{"formula": "Bi4Ta6Nb13O13", "sg": "P4mm", "xc": "DFT-r2SCAN", "remark": "the magnetic order is undecided", "highest magnetic moment on any atom [Bohr magnetons]": 0.43, "net magnetization [T]": 0.02, "absolute spin polarisation at the Fermi level [%]": 4, "energy change from FM to the most stable non-FM ordering [meV per magnetic atom]": 0.0}
{"formula": "orthorhombic Sb2Se3", "sg": "Pnma", "xc": "r²SCAN+rVV10, without spin-orbit coupling, at 300 K", "electron density-of-states effective mass [m_0]": 1.46, "density of states effective mass of holes m_dh [m_0]": 2.83}